Compound & Symmetry & Case & Functional & Remark & Result & measured \\
\hline
tetragonal ordered ZnS$_{0.5}$Se$_{0.5}$ & I-42d, tetragonal & - & DFT (r2SCAN) & - & calculated E$_{g}$ 2.32 eV & - \\
Hf4TiSSe9 & - & neutral Ti-on-Hf antisite (site 2 of 4) in a sheet, 30-atom cell & HLE17 & - & electron affinity χ 6.58 eV & - \\
trigonal CaPt$_{6}$B$_{2}$ & P-31m, trigonal & neutral vacancy on the B sublattice, 27-atom cell, from the pure elements & r²SCAN+SOC & doubtful: it includes the strain energy of another functional's geometry & defect formation energy 1.95 eV & - \\
Pb2CdTe3 & P-3m1 & neutral Cd vacancy, 24-atom cell, from the pure elements & r²SCAN+rVV10 & - & defect formation energy 1.93 eV & - \\
orthorhombic CaLaAgSi$_{3}$ & Fmmm, orthorhombic & Ga replacing Si (site 1 of 2), 1 in 12 & hybrid DFT (HSE06) & - & substitutional energy -0.04 eV & - \\
BaPbTiNbO6 & I4/mmm & - & hybrid DFT (HSE06) & doubtful: it includes the strain energy of another functional's geometry & ΔE$_{mix}$ vs. P4/mmm Pb$_{2}$TiNbO$_{6}$ and P4/mmm Ba$_{2}$TiNbO$_{6}$ -1.373 meV per atom & - \\
tetragonal BaIrSnGe(100) slab & P4/nmm, tetragonal & 10.5 Å film & MS-B86bl & doubtful: it includes the strain energy of another functional's geometry & surface formation energy 0.62 J/m² & - \\
Sc2Co3Au4 & Fmmm & - & DFT (r2SCAN) & - & volume per atom 16.0 Å³/atom & - \\
Pd8SbTe2 & - & (100) film, about 7 Å thick (on the ordered crystal's own axes) & WC & - & vacuum work function 4.59 eV & - \\
AgZnGaTe3 & Cm & (010) surface, 10.8 Å film & HSE12 & - & electron affinity χ 3.46 eV & - \\
tetragonal Nb$_{2}$CrPt$_{9}$ & P4/mmm, tetragonal & neutral vacancy on the Pt sublattice (site 2 of 4), 24-atom cell & r²SCAN+rVV10 & - & density of states within about 0.4 eV of the Fermi energy 0.543 states/eV per atom; spin polarisation near the Fermi level 30.73 %; net spin magnetisation per cell 8.311 μB; maximum spin magnetic moment on a single atom 3.670 μB & - \\
monoclinic Mg$_{2}$Y$_{3}$Au$_{3}$Zn & Cm, monoclinic & neutral Y-on-Mg antisite defect, 27-atom cell & DFT (r2SCAN) & - & density of states within about 0.4 eV of the Fermi energy 0.675 states/eV per atom & - \\
bcc gold(311) slab & - & 3.4 Å film & DFT (r2SCAN) & doubtful & vacuum work function 5.19 eV & Au (Fm-3m): work function = 5.1 eV (approximate value) \\
pyrochlore europium hafnate & - & neutral vacancy on the O sublattice (next to 2 Hf), 44-atom cell & DFT (PBEsol) & - & average outward relaxation of the first-neighbor shell around the defect 0.151 Å; maximum displacement of a host atom from its unrelaxed position 0.780 Å & - \\
cubic MgPtPdGe & F-43m, cubic & - & PET-OMAD-S (machine-learned potential) & without LO-TO splitting & highest optical phonon frequency at Γ 286 cm⁻¹ & - \\
MnVSe3 & Pm & neutral Se vacancy (next to 3 Mn and 1 V), 30-atom cell & r²SCAN+rVV10 & doubtful: the cells may be in different spin or electronic states, so their differences needn't come from the stated change & density of states within about 0.4 eV of the Fermi energy 0.428 states/eV per atom; spin polarisation near the Fermi level 18.19 %; net spin magnetisation per cell 2.057 μB & - \\
orthorhombic aluminium arsenate (AlAsO$_{4}$) & Cmmm, orthorhombic & (100) surface plane, 9.0 Å film & DFT (PBEsol) & - & vacuum work function 7.58 eV & - \\
cubic potassium fluorogermanate (K$_{2}$GeF$_{6}$) & Fm-3m, cubic & (110) surface plane, 8.7 Å film & HISS & - & E$_{vac}$ − E$_{VBM}$ 11.14 eV & - \\
orthorhombic Sr$_{2}$Au$_{3}$Ga & Pmm2, orthorhombic & - & hybrid DFT (HSE06) & - & calculated E$_{g}$ 0.00 eV & - \\
Eu2PtCuAl4 & Pm & - & DFT (r2SCAN) & - & net magnetic moment μ 1.79 μ_B/atom & - \\
orthorhombic cesium lead tribromide (CsPbBr$_{3}$) & Cmcm, orthorhombic & Se replacing Br (4-fold site), 1 in 18 & DFT-LDA & doubtful: it includes the strain energy of another functional's geometry & substitutional energy 2.48 eV & - \\
Fe10O11 & P-1 & Co substituting for Fe (site 3 of 5), 1 in 20 & DFT-LDA & not the ground state; doubtful: it includes the strain energy of another functional's geometry & substitutional energy 0.72 eV & - \\
hexagonal Ti$_{4}$InGeC$_{2}$ & P-6m2, hexagonal & - & SCAN+rVV10 & - & density of states within about 0.4 eV of the Fermi energy 0.375 states/eV per atom & - \\
monoclinic MoReS$_{3}$Se & P2/m, monoclinic & 2D sheet, 4 layers & rVV10 & - & vacuum work function 4.47 eV & - \\
rock-salt SnTe & Fm-3m & Ir substituting for Sn, 1 in 16 & DFT (r2SCAN) & doubtful & net spin magnetisation per cell 1 μB; maximum spin magnetic moment on a single atom 0.359 μB & - \\
monoclinic zirconium disilicide (ZrSi$_{2}$) & C2/c, monoclinic & In replacing Zr, 1 in 10 & hybrid DFT (HSE06) & - & density of states within about 0.4 eV of the Fermi energy 0.246 states/eV per atom & - \\
tetragonal Co$_{3}$CuAl$_{2}$(110) slab & P4mm, tetragonal & 3.9 Å film & DFT (PBEsol) & - & calculated E$_{g}$ 0.00 eV & - \\
trigonal SrVZnF$_{6}$(11-20) slab & P312, trigonal & 10.8 Å film & hybrid DFT (HSE06) & - & net magnetic moment μ 0.33 μ_B/atom & - \\
scandium aluminate (ScAlO$_{3}$) & - & film, in (010) orientation,, about 8 Å thick (on the ordered crystal's own axes), with Ga for the outermost Sc & hybrid DFT (HSE06) & - & calculated E$_{g}$ 4.48 eV & - \\
orthorhombic GaAl$_{2}$As$_{2}$Sb & Imm2, orthorhombic & - & PET-OMat-S (machine-learned potential) & - & lowest zone-center optical phonon frequency (negative if imaginary) 68.78 cm⁻¹ & - \\
tetragonal Sr$_{2}$Cu$_{2}$ZnO$_{2}$S$_{2}$(100) slab & I4/mmm, tetragonal & 4.0 Å film & hybrid DFT (HSE06) & - & calculated min. direct gap 1.104 eV & - \\
hexagonal La$_{5}$Si$_{3}$O & P6$_{3}$/mcm, hexagonal & Cl replacing O, 1 in 4 & DFT (r2SCAN) & doubtful & substitutional energy 2.28 eV & - \\